{"formula": "gaseous Co(acac)(CO)", "case": "name: (acetylacetonato)(carbonyl)cobalt", "xc": "G0W0@ωB97X-D3(BJ)//ωB97X-D3(BJ)", "remark": "not checked against measurements", "vertical ionization energy from occupied level 31 (counted from the HOMO, degenerate levels as one) [eV]": 19.2, "vertical ionization energy from occupied level 32 (counted from the HOMO, degenerate levels as one) [eV]": 22.5, "vertical ionization energy from occupied level 33 (counted from the HOMO, degenerate levels as one) [eV]": 23.8, "vertical ionization energy from occupied level 34 (counted from the HOMO, degenerate levels as one) [eV]": 24.5, "vertical ionization energy from occupied level 35 (counted from the HOMO, degenerate levels as one) [eV]": 31.3, "vertical ionization energy from occupied level 36 (counted from the HOMO, degenerate levels as one) [eV]": 34.8}